DFT results

When the Mg–vacancy complex (Mg_Si–Vac_N) in β-Si3N4 (P63/m) (charge -2, spin 1/2, on the N site with 3 Si at a mean 1.73 Å, about Cs symmetry, nucleus: N with 3 Si at 1.72 to 1.78 Å, 4.5 Å from the atom with the most spin) is calculated with hybrid DFT (HSE06), the isotropic part of the nitrogen-14 hyperfine tensor is 37.1 MHz, the axial part b of the ¹⁴N hyperfine interaction (A∥ = a_iso + 2b) is 3.91 MHz, the e²Qq/h (¹⁴N) is -2.23 MHz, the asymmetry of the EFG tensor is 0.13, the N↑ − N↓ in the atom's Voronoi cell is 0.084 electrons and the s-orbital spin population in the atom's PAW sphere is 0.012 electrons. We ran optB88-vdW//rev-vdW-DF2 on CH3CH2CH3 on the Sc/Si-terminated ScSi(010) surface (c < a < b setting) (remark: the same calculation in rev-vdW-DF2 missed its lab check; the program warned about an electronic state) and found that its adsorption energy E_ads (negative = bound) is -0.57 eV and its E_f (vs. CH4(g), H2(g)) is 0.76 eV. When o-ZrO2:Ge (Pca2₁, 6.25% of cations) with the dopants filling successive neighbouring cation planes stacked along [010] (stress-free, Zr30Ge2O64 cell) is calculated with DFT (r2SCAN) (remark: not checked against measurements), the unit-cell edge length a is 5.305 Å, the lattice parameter b is 5.063 Å and the c-axis lattice parameter is 5.088 Å. When a Zn atom (bonded to 4 O; to 5 O without the defect; 2.41 Å from the defect) at an O vacancy (charge +2; the missing O was bonded to 3 In and 2 Zn; nearest metals Zn at 2.2 Å, In at 2.4 Å, In at 2.4 Å, Zn at 2.4 Å and In at 2.6 Å) in amorphous ternary oxide containing indium and zinc in a mole ratio of 1 to 2 is calculated with LAK on r²SCAN geometries (remark: such values missed their lab check; a learned potential made the glass), the ⁶⁷Zn quadrupole coupling constant (C_Q) is 20.5 MHz. We ran DFT (r2SCAN) on an O atom (bonded to 1 In, 1 Ga and 1 Zn; 3.02 Å from the defect) at interstitial H (charge +1; as a hydroxyl; nearest metals In at 2.6 Å, In at 2.7 Å, Ga at 3.0 Å, Ga at 3.1 Å and Zn at 3.1 Å) in amorphous InGaZnO4 of low density (5.24 g/cm³) (remark: such values missed their lab check; a learned potential made the glass) and found that its ¹⁷O NMR quadrupolar coupling parameter C_Q is 5.25 MHz and its asymmetry η_Q of the quadrupole coupling tensor is 0.53. When wurtzite AlN with 4.17% Li and 8.33% Hf on the cation sublattice (stress-free, one quasi-random Al42Hf4Li2N48 cell) is calculated with DFT (r2SCAN) (remark: not checked against measurements), the unit-cell edge length a is 3.156 Å and the c-axis lattice parameter is 5.007 Å. We ran DFT (LDA) on the polar Pca2₁ phase of ZrO2 with 6.25 cat.% Al and F on 3.12% of anion sites (stress-free, one quasi-random Zr30Al2O62F2 cell, uniform polarization reversal with the polar and spacer layers swapping roles) (remark: the same calculation in r2SCAN+rVV10 missed its lab check; real films switch at far lower fields) and found that its intrinsic coercive field from the maximum slope of the switching path, forward is 8.3 MV/cm and its intrinsic coercive field for backward switching, from the steepest slope of the energy path is 4.2 MV/cm. We ran DFT (r2SCAN) on an O vacancy capturing one H in amorphous Ga-Zn-O (Ga:Zn = 1:5) (charge -1, with H bonded to Zn at 1.67 Å, Zn at 1.74 Å, and 2.90 Å from the nearest O) (remark: a learned potential made the glass; this method's wavenumbers just missed their lab check) and found that its top harmonic frequency among the H vibrations is 1390 1/cm and its Bader charge of H is -0.43 e. When a single Cr adatom on Co(0001) is calculated with RPBE (remark: the same calculation in r2SCAN+rVV10 missed its lab check on metal adatoms; functionals disagree on its spin), the adsorption energy referenced to the isolated gas-phase atom (negative if bound) is -2.384 eV. When Ge (Fd-3m) doped with 1.85 at.% substitutional B (8.1×10²⁰ cm⁻³) (periodic array of neutral dopants, at the undoped r2SCAN lattice, no spin-orbit coupling, conduction band edge taken at L) is calculated with HSE06 on r²SCAN geometries (remark: not checked against measurements; the band edge that is followed isn't the host's outermost in this method), the theoretical intrinsic band gap of the host material is 0.752 eV. When crystalline InGaZnO4 (R3m) containing 7.7×10²⁰ cm⁻³ of substitutional Si on 6.25% of the In positions (crystal with Ga and Zn in separate layers, periodic array of neutral dopants, at the undoped r2SCAN lattice, no spin-orbit coupling) is calculated with LAK on r²SCAN geometries (remark: not checked against measurements), the electron–dopant coupling strength (RMS matrix element × cell volume, Δk = 0.60 Å⁻¹, 1.09 eV from the CB edge) is 21 eV Å³. When the CH3CH2OH + Br → CH3CH2O + HBr reaction with all species adsorbed on Mo(110) is calculated with rev-vdW-DF2 (remark: this method missed its lab check), the E_a relative to separately adsorbed reactants is 1.29 eV. We ran r²SCAN-D4/SMD//B3LYP-D4 on the aqueous cleavage of the Si-N bond of Si(NH2)2-NH in the ring Si(NH2)2NH(SiH2NH)2 (a cluster model of silicon nitride) by water (helped by H3PO4) (3 further explicit waters, etchant at 1 mol/L, associative path) (remark: this method missed its lab check) and found that its Gibbs free energy of the fourth transition state (H transfer) relative to the separated reactants at 25 °C is -30.5 kJ mol⁻¹, its G(INT4, adduct) − G(separated reactants) at 25 °C is -38.8 kJ mol⁻¹, its Gibbs energy change from the separated reactants to the fifth transition state (Si–N bond rupture) at 25 °C is -27.3 kJ mol⁻¹ and its Gibbs free energy of the product complex relative to the separated reactants at 25 °C is -94.2 kJ mol⁻¹. When aq. HO2⁻ oxidation of Ge(SiH3)2F-SiH3 (Ge-Si bond, cluster model for SiGe) (3 further explicit waters, etchant at 1 mol/L, multistep oxidation) is calculated with ωB97M-V/SMD//B3LYP-D4 (remark: this method missed its lab check; no saddle was found, so a constrained structure stands in for it), the ΔE‡_el (separated reactants → TS1, Si-O bond formation) is -39.2 kJ mol⁻¹. We ran PBEsol + Boltzmann transport with a constant mean free path on C49 HfSi2 (Cmcm) (r2SCAN structure, axes c < a < b) (remark: the same calculation in r2SCAN missed its lab check; so anisotropic that a polycrystal's value can lie far from the mean) and found that its apparent carrier concentration from the magnitude of the mean Hall coefficient at 295 K is 0.410 ×10²² cm⁻³ and its Hall-effect mobility at 295 K per nm of carrier mean free path is 7.09 cm²/(V s). We ran DFT (r2SCAN) on Cu self-diffusion along the Σ19 (331)[1-10] symmetric tilt grain boundary in fcc Cu (remark: this method missed its lab check) and found that its diffusion activation energy along [1-10], including any defect formation is 1.12 eV, its diffusion activation energy along [11-6], including any defect formation is 1.19 eV and its activation energy difference relative to bulk diffusion, along the easiest direction is -0.84 eV. We ran PBE0-D3(BJ)//ωB97X-D3(BJ) on the gas-phase ion-pair dissociation e⁻ + SF4Br → SF3Br⁺ + F⁻ + e⁻ (remark: not checked against measurements; a species has a lower, rearranged form; the neutral has a lower form) and found that its reaction threshold energy from thermochemistry at 0 K is 8.12 eV. When interstitial O in non-crystalline In-Zn oxide of metal ratio In:Zn = 1:3 (at a site where it rests at charge 0 as a peroxide ion, with O bonded to Zn at 2.07 Å, In at 2.28 Å, In at 2.41 Å, and O bonded to Zn at 2.05 Å, Zn at 2.10 Å, In at 2.22 Å) is calculated with hybrid DFT (HSE06) (remark: a learned potential made the glass; not checked against measurements, and a related check on crystals missed; one site in one model; includes a lasting rearrangement of the glass), the (−2/0) transition level above the valence band is 1.29 eV. When substitutional Mn on the Al site (Mn_Al) in Al3 Sc1 (Pm-3m) (rich limits set by the pure elements or spontaneous vacancies, ignoring other compounds) is calculated with optB86b-vdW on r²SCAN geometries (remark: not checked against measurements), the Mn impurity formation energy in the Al-rich limit, referenced to bulk Mn is 0.58 eV and the Mn impurity formation energy in the Sc-rich limit, referenced to bulk Mn is -0.06 eV. We ran transition-state theory on ωB97M-V//r²SCAN+rVV10 on dichlorodimethylsilane adsorbed on amorphous Al2O3 surface bearing 7.2 OH groups per nm² (1.11 nm² cell) (remark: not checked against measurements; one patch of a glass that a learned potential made; the slab has a lower form) and found that its k_B T² d ln k_des/dT for molecular desorption at 250 °C is 0.84 eV, its base-10 logarithm of the rate constant for desorption of the intact molecule in s⁻¹ at 150 °C is 7.7, its base-10 logarithm of the rate constant for desorption of the intact molecule in s⁻¹ at 250 °C is 9.7, its base-10 logarithm of the rate constant for desorption of the intact molecule in s⁻¹ at 350 °C is 11.0 and its base-10 logarithm of the rate constant for desorption of the intact molecule in s⁻¹ at 450 °C is 11.9. When bilayer α-In2Se3 with AcBbA BcCaB stacking (tetrahedral sides facing each other) (at -2% biaxial strain, sites lettered from the bottom, anions in capitals) is calculated with rev-vdW-DF2 with spin-orbit coupling (remark: not checked against measurements; a layer's own planes slip at some shifts, so it may keep its form only by symmetry), the valence band maximum at the Γ point with respect to the top-surface vacuum level is -6.253 eV, the share of the VBM partial charge density in layer 1 from the bottom is 0.00 %, the share of the VBM partial charge density in layer 2 from the bottom is 100 %, the conduction band minimum at Γ relative to the top vacuum level is -5.860 eV, the fraction of the CBM state localized on layer 1 from the bottom is 49 % and the fraction of the CBM state localized on layer 2 from the bottom is 51 %. When the reaction Mo(N(CH3)2)4* → Mo(N(CH3)2)3* + N(CH3)2* on Si-terminated tetragonal MoSi2(112) precovered with 15.7 Si per nm² (1.65 nm² cell) is calculated with harmonic transition-state theory on rev-vdW-DF2 (remark: this method missed its lab check on clean surfaces' barriers; the surface itself rearranges; the layer rearranges into a lower form than its reference; an adsorbed state may be short-lived; the barrier may be too high, as the path starts above the reactants' lowest state; the search may have missed a lower arrangement of the layer; the layer is metastable), the log10(k_f/s⁻¹) at 200 °C is 6.4, the log10(k_f/s⁻¹) at 300 °C is 7.6 and the log10(k_f/s⁻¹) at 400 °C is 8.5. When an unsupported (100) thin film of I41/amd anatase TiO2 with a thickness of 8 metal-atom layers (2×1 cell, with 7 H2O taken up on each face per 72 Å² cell) is calculated with r²SCAN+rVV10 (remark: not checked against measurements), the mean effective coordination number CN_eff for cation plane 1 from the top surface and its counterpart from the bottom surface is 5.5, the mean effective coordination number CN_eff for cation plane 2 from the top surface and its counterpart from the bottom surface is 5.9, the mean effective coordination number CN_eff for cation plane 3 from the top surface and its counterpart from the bottom surface is 5.9 and the mean effective coordination number CN_eff for cation plane 4 from the top surface and its counterpart from the bottom surface is 6.0. We ran PBEsol on r²SCAN geometries on Co diffusing by the vacancy mechanism in C1 Ti1 (Fm-3m) (on C's site, paired with a vacancy of C) (remark: not checked against measurements) and found that its vacancy–solute binding energy, positive for attraction is 0.21 eV.